Formula	System	Functional	Remark	Defect segregation energy with respect to bulk TiSi2 (negative = bound) [eV]
(113) twin-boundary diffusion of interstitial H in C54 TiSi2	cell setting with a < b < c	RPBE	not checked against measurements	-0.57